Simulation summary

r2SCAN+rVV10 predicts that C<sub>14</sub>H<sub>36</sub>Cd<sub>2</sub>Cl<sub>8</sub>N<sub>6</sub> (space group P-1, triclinic) has an average Bader volume per N atom of 9.8 Å3, an average Bader volume per H atom of 5.3 Å3, an average Bader volume per Cd atom of 19.5 Å3, an average Bader volume per C atom of 7.6 Å3 and an average Bader volume per Cl atom of 33.2 Å3.
r2SCAN meta-GGA predicts that MnNi8 (space group I4/mmm) has an average Bader volume per Mn atom of 9.8 Å3 and an average Bader volume per Ni atom of 10.9 Å3.
r2SCAN+rVV10 predicts that zirconium tin selenide (Zr<sub>4</sub>SnSe<sub>8</sub>) (space group R-3m, rhombohedral) has an average Bader volume per Zr atom of 13.8 Å3, an average Bader volume per Sn atom of 21.4 Å3 and an average Bader volume per Se atom of 33.0 Å3.
r2SCAN meta-GGA predicts that nickel palladium vanadium selenide (NiPdVSe<sub>4</sub>) (space group Imma, orthorhombic) has an average Bader volume per Ni atom of 11.0 Å3, an average Bader volume per Pd atom of 21.2 Å3, an average Bader volume per V atom of 10.3 Å3 and an average Bader volume per Se atom of 24.0 Å3.
r2SCAN meta-GGA gives the La-Ni-Al compound La<sub>2</sub>Ni<sub>7</sub>Al<sub>3</sub> (space group P2/m, monoclinic) an average Bader volume per La atom of 20.1 Å3, an average Bader volume per Ni atom of 16.2 Å3 and an average Bader volume per Al atom of 9.8 Å3.
r2SCAN+rVV10 gives C<sub>8</sub>H<sub>14</sub>N<sub>2</sub>O<sub>7</sub> (space group P-1, triclinic) an average Bader volume per C atom of 7.3 Å3, an average Bader volume per H atom of 3.9 Å3, an average Bader volume per O atom of 16.4 Å3 and an average Bader volume per N atom of 13.5 Å3.
r2SCAN meta-GGA gives the Ca-Pt-Ag compound Ca<sub>4</sub>Pt<sub>2</sub>Ag (space group R-3m, rhombohedral) an average Bader volume per Ca atom of 15.0 Å3, an average Bader volume per Pt atom of 42.9 Å3 and an average Bader volume per Ag atom of 27.2 Å3.
r2SCAN meta-GGA predicts that the Ba-Au-Ga compound Ba<sub>2</sub>Au<sub>5</sub>Ga<sub>3</sub> (space group P-4m2, tetragonal) has an average Bader volume per Ba atom of 25.4 Å3, an average Bader volume per Au atom of 24.9 Å3 and an average Bader volume per Ga atom of 19.2 Å3.
r2SCAN meta-GGA predicts that Sr3PdZn2 (space group Pnma) has an average Bader volume per Sr atom of 24.5 Å3, an average Bader volume per Pd atom of 33.1 Å3 and an average Bader volume per Zn atom of 39.4 Å3.
r2SCAN meta-GGA gives Sr3Ru2O9 (space group P-1) an average Bader volume per Sr atom of 16.7 Å3, an average Bader volume per Ru atom of 9.6 Å3 and an average Bader volume per O atom of 13.9 Å3.
r2SCAN meta-GGA predicts that potassium beryllium fluoride (K<sub>2</sub>BeF<sub>4</sub>) (space group Pnma, orthorhombic) has an average Bader volume per K atom of 18.4 Å3, an average Bader volume per Be atom of 1.3 Å3 and an average Bader volume per F atom of 15.6 Å3.
r2SCAN meta-GGA gives the Sr-Cu-Sn compound SrCu<sub>9</sub>Sn<sub>4</sub> (space group I4/mcm, tetragonal) an average Bader volume per Sr atom of 19.2 Å3, an average Bader volume per Cu atom of 14.1 Å3 and an average Bader volume per Sn atom of 21.1 Å3.